Q: What does r2SCAN+rVV10 give for the (0001) surface of Y2CH2 in P-3m1, no. 164?
A: The work function is 3.75 eV.

Task: estimate the r2SCAN+rVV10 result for Sn4SCl6 in Cm.
Answer: net magnetic moment μ 0.00 μB/atom

Q: What does r2SCAN+rVV10 give for Pb2TeCl2 in Pnma, no. 62?
A: The Wulff-averaged surface energy is 0.28 J m⁻², the fraction of the Wulff shape covered by the predominant {hkl} family is 34 %, the Wulff shape flatness is 1.23, the elongation of the equilibrium crystal habit is 1.33, the sphericity (Wulff construction) is 0.89 and the formation energy of a 5-nanometer particle is -0.906 eV per atom.

Task: estimate the r2SCAN+rVV10 result for Mg4Te3S in Pmm2, no. 25.
Answer: Wulff shape flatness 1.01

Task: estimate the DFT-r2SCAN result for the (31-1) surface of Ca2Al3Ge (calcium aluminum germanide) in Cm, no. 8.
Answer: surface energy σ 0.71 J m⁻²

Q: What does DFT-r2SCAN give for the (001) surface of Pd4AlSi (palladium aluminum silicide) in Pnma, no. 62?
A: The surface energy σ is 1.57 J m⁻².

Task: estimate the r2SCAN+rVV10 result for Pr2InTe (praseodymium indium telluride) in Cmcm, no. 63.
Answer: E_form -1.20 eV per atom

Q: What does DFT-r2SCAN give for the (001) surface of Ta8Sn intermetallic in I4/mmm, no. 139 (remark: on (001), with the saddle 0.81 eV below the gas)?
A: The E_a(H2O(g) dissociative adsorption, r2SCAN) is 0.00 eV.

Q: What does DFT-HSE06 give for CaHfN2 (calcium hafnium nitride) in R-3m, no. 166 (remark: or more)?
A: The HSE06 minimum direct CB1–CB2 splitting near the CBM is 3 eV.

Task: estimate the DFT-r2SCAN result for the (001) surface of Co5SiB2 in I4/mcm, no. 140.
Answer: surface energy σ 2.39 J m⁻²

Q: What does r2SCAN+rVV10 give for a neutral Cd vacancy in Mg3CdTe4 in P-4m2?
A: The vacancy-induced Δμ_tot is 0.00 μ_B.

Q: What does DFT-r2SCAN give for Al7CrW12O48 (aluminum chromium tungsten oxide) in P1, no. 1?
A: The theoretical density is 5.07 g/cm³, the decomposition energy (negative if stable) is 15 meV/atom and the cohesive energy E_c is 6.39 eV per atom.